r²SCAN predicts that substitutional Cu on Ni sites at the (101) twin boundary of MnP-type NiSi (most stable site, one solute atom per 1.01 nm²) has a distance from the Cu solute to the nearest Si atom of 2.31 angstrom, a distance from the Cu solute to the nearest Ni atom of 2.53 angstrom, a net atomic charge of the Cu solute (Bader) of -0.05 e and a site volume of the Cu solute from Voronoi tessellation of 13.5 Å³. r²SCAN gives Cu substituting for Si at the Σ11 (113)[1-10] symmetric tilt grain boundary in fluorite CoSi2 (most stable site, one solute atom per 0.94 nm²) a distance from the Cu solute to the nearest Si atom of 2.25 angstrom, a distance from the Cu solute to the nearest Co atom of 2.34 angstrom, a net atomic charge of the Cu solute (Bader) of -0.19 e and a site volume of the Cu solute from Voronoi tessellation of 12.2 Å³. r²SCAN gives interstitial Cu at the Σ5 (210)[001] symmetric tilt grain boundary in diamond-cubic Si (most stable site, charge 0, one solute atom per 0.99 nm²) a distance from the Cu solute to the nearest Si atom of 2.50 angstrom, a net atomic charge of the Cu solute (Bader) of 0.11 e and a site volume of the Cu solute from Voronoi tessellation of 17.8 Å³. r²SCAN gives Cu substituting for Co at the coincidence interface of Si-terminated CoSi2(111) with β-Si3N4(0001) (most stable site, one solute atom per 0.49 nm², matched at 4:1 surface cells, rotated by 0°, Si3N4 strained by -1.2% and -1.2%) (remark: an idealized interface, with no sites tried inside the Si3N4) a distance from the Cu solute to the nearest Si atom of 2.34 angstrom, a net atomic charge of the Cu solute (Bader) of -0.50 e and a site volume of the Cu solute from Voronoi tessellation of 13.6 Å³. r²SCAN gives Cu on the W site at the (112)[1-10] symmetric tilt grain boundary in C11b WSi2 (most stable site, one solute atom per 0.82 nm²) a distance from the Cu solute to the nearest Si atom of 2.44 angstrom, a distance from the Cu solute to the nearest W atom of 2.98 angstrom, a net atomic charge of the Cu solute (Bader) of -0.04 e and a site volume of the Cu solute from Voronoi tessellation of 14.1 Å³.